{"formula": "melt-quenched amorphous InGaZnO4 (quench rate 270 K/ps)", "case": "Ga atom (with a share of the trapped electrons; neighbours O at 1.87, 1.89 and 1.96 Å; nearest metal In at 2.71 Å; 1.67 Å from the defect) at an O vacancy (charge 0; the missing O was bonded to 1 In and 2 Ga; nearest metals Ga at 1.7 Å, In at 2.0 Å, Ga at 2.1 Å, Ga at 3.0 Å and Zn at 3.3 Å)", "xc": "DFT (r2SCAN)", "remark": "a learned potential made the glass", "ns(defect) − ns(no defect) within the same atom's sphere": 0.08}